DFT-HSE06 run on AgGeSc(11-20) slab (space group P-6m2), thickness t = 6.5 Å (remark: doubtful: it includes the strain energy of another functional's geometry) finished: surface energy per unit area = 1.26 J m⁻²
HISS run on TlCrVI6 (space group P312), (11-20) surface, 14.2 Å film (remark: doubtful: it includes the strain energy of another functional's geometry) finished: surface energy per unit area = 0.18 J m⁻²
CHGNet 0.3.0 (machine-learned potential) run on PbFCl-type FNdS(100) slab, thickness t = 5.8 Å finished: surface energy per unit area = 0.72 J m⁻²
r2SCAN+D4 run on Ag3In8Zn(111) slab (space group Pm-3m), thickness t = 3.8 Å finished: surface energy per unit area = 0.63 J m⁻²
MS-B86bl run on AsFe3(111) slab (space group Pm-3m), thickness t = 8.3 Å (remark: doubtful: it includes the strain energy of another functional's geometry) finished: surface energy per unit area = 1.34 J m⁻²
DFT-PBEsol run on Ca2Ga2Sr(101) slab (space group P4/mbm), thickness t = 7.7 Å finished: surface energy per unit area = 0.70 J m⁻²
PET-OMat-S (machine-learned potential) run on Ni2CuAl (space group Pmmm), (110) surface, 8.2 Å film finished: surface energy per unit area = 1.71 J m⁻²
DFT-PBEsol run on Ca2HfIr3(10-10) slab (space group P63/mmc), thickness t = 4.9 Å finished: surface energy per unit area = 1.48 J m⁻²
r2SCAN+D4 run on LuSeO3F (space group P21/m), (010) surface, 3.4 Å film (remark: doubtful: it includes the strain energy of another functional's geometry) finished: surface energy per unit area = 0.70 J m⁻²
DFT-PBEsol run on half-Heusler PtScSn(110) slab, thickness t = 11.2 Å finished: surface energy per unit area = 1.36 J m⁻²
vdW-DF-cx run on Fe2RhZr3(101) slab (space group P4/mmm), thickness t = 12.0 Å (remark: doubtful: it includes the strain energy of another functional's geometry) finished: surface energy per unit area = 2.74 J m⁻²
DFT-PBEsol run on AgBi6Pt(11-20) slab (space group R-3), thickness t = 7.0 Å finished: surface energy per unit area = 0.48 J m⁻²